crystal & symmetry & system & method & remark & electron effective mass m* [m0] \\
\hline
scheelite zirconium germanate & - & +4.5% shear, axes [100] and [001] & vdW-DF & doubtful & 1.02 \\
monoclinic germania & P2_1/c & - & HSE06 hybrid DFT & - & 0.51 \\
cubic AlMgNbOs & F-43m & - & N12 & - & 0.34 \\
Ga2BP2As & I-4m2 & - & r2SCAN meta-GGA & - & 0.33 \\
cubic perovskite F3NiTl & Pm-3m & - & PBEsol+U & - & 0.93 \\
C6H5NO3 & P21/m & at 1 GPa & rVV10 & - & 2.10 \\
monoclinic C7H8O & P2_1 & - & r2SCAN+D3(BJ) & - & 1.76 \\
β-lithium orthotantalate & - & uniaxial strain ε = +1% along [001] & DFT (PBEsol) & - & 1.53 \\
triclinic C16H4F10N4 & P-1 & - & rVV10 & doubtful & 3.31 \\
monoclinic AsB4P2Sb & Pm & +3% shear, axes [010] and [001] & TASK & - & 0.29 \\
triclinic C14H14N4O6 & P-1 & at p = 1.5 GPa & rVV10 & doubtful & 3.47 \\
monoclinic Cu2HgSe2Te2Ti & C2 & - & r2SCAN meta-GGA & doubtful: the gap is so narrow that the bands may be inverted & 0.69 \\
monoclinic CaGe4O9 & C2 & (010) plane strained biaxially by +1% & DFT (PBEsol) & - & 0.34 \\
C6H5N3OSe & P21 & at 6 GPa & DFT-LDA & - & 3.36 \\
monoclinic C6H5AsO3 & P2_1/m & at p = 1 GPa & TPSS & - & 1.96 \\
Ta2O5 & C2/m & - & DFT (PBEsol) & - & 0.72 \\